Simulation summary

At the r2SCAN and r2SCAN+rVV10 level, BaAgAuGeS<sub>4</sub> (space group C2, no. 5) shows an electronic permittivity of 6.23, an ionic permittivity of 5.25, a refractive index of 2.50, a birefringence of 0.232, a reflectance below the gap of 0.183 and an electronic polarisability of 29.1 Å³ per formula unit.

According to r²SCAN, K2Mg(H2P2O7)2·2H2O (space group P-1) has a highest phonon frequency of 3477 cm-1, a highest longitudinal phonon frequency at gamma of 3477 cm-1, a mean phonon frequency of 777 cm-1, a Debye temperature of the mean phonon frequency of 1491 K, a widest phonon gap of 849 cm-1 and a zero point energy of 144.6 meV/atom.

At the r²SCAN level, InAl<sub>3</sub>As<sub>4</sub> (space group P-43m, no. 215) shows a band edge's slope at 300 K (valence edge at a fixed lattice) of 0.19 meV/K, a band edge's zero point shift (valence edge at a fixed lattice) of 35 meV and a band edge's shift at 300 K (valence edge at a fixed lattice) of 76 meV.

At the r2SCAN+rVV10 level, RbSm<sub>2</sub>CuSe<sub>4</sub> (space group Cmcm, no. 63) shows a mean phonon frequency (Rb) of 86 cm-1, a mean phonon frequency (Sm) of 105 cm-1, a mean phonon frequency (Cu) of 113 cm-1 and a mean phonon frequency (Se) of 139 cm-1.